{"formula": "ordered Cd0.25Mg0.75Se0.75Te0.25", "sg": "R3m", "xc": "PBEsol+U", "atomic volume [Å³/atom]": 28.3}
{"formula": "Cu2In4SbPTe4", "sg": "C222", "xc": "DFT-PBEsol", "atomic volume [Å³/atom]": 29.6}